Calculations on a surface Mo atom (bonded to O and 10 Mo; 1.2 Å below the surface's top heavy atom; one of 8 alike) of Mo(110), with half a layer of O in threefold hollows (2×1) with PBEsol ΔSCF on r²SCAN+rVV10 geometries yield a Mo 3d5/2 core-level binding energy relative to EF (calibrated against one experimental peak) of 228.00 eV and a Mo 3d5/2 binding energy shift relative to the substrate peak of 0.10 eV.